Simulation summary

| Crystal | Space group | System | Theory | Remark | Result |
|---|---|---|---|---|---|
| germanium (Ge) | Fd-3m | Sn dopant at an Ge lattice site, 1/2⟨110⟩{001} Lomer edge dislocation,, Burgers vector 1/2⟨110⟩, line along ⟨110⟩, glide plane (001), core structure: 5/7 ring, one defect per 16.1 Å of line | r2SCAN | the crystal between the cell's cores is strongly sheared | distance from Sn to its nearest atom (at the core, charge 0) 2.67 Å; Löwdin charge of Sn (at the core, charge 0) 0.24 e; distance of its best site from the core's centre (charge 0) 2.8 Å; excess Voronoi volume of its best site in the clean core (charge 0) 22.3 % |
| Si | Fd-3m | Sn on Si's site at the perfect 60° dislocation, Burgers vector 1/2⟨110⟩, line along ⟨110⟩, glide plane (111), core structure: glide set, with a 5/7 ring and its core atoms paired along the line, one defect per 15.4 Å of line | r2SCAN | - | distance from Sn to its nearest atom (in the bulk, charge 0) 2.53 Å; Löwdin charge of Sn (in the bulk, charge 0) 0.17 e; relaxation volume (in the bulk, charge 0) 11.8 Å³ |